formula, space group, method, volume per atom [Å^3/atom]
NaLuP2O6, "R3, no. 146", r2SCAN+D3(BJ)-ATM, 13.7
InGa3AsBi3, "Amm2, no. 38", BEEF-vdW, 33.5